DFT results

Q: What does HSEsol give for F substituting for O (next to 3 Na, 2 Ni and 1 Pb) in Na2NiPbO4 (space group P2/m) (25% F) (remark: doubtful)?
A: The calculated widest gap near the Fermi level is 0.859 eV.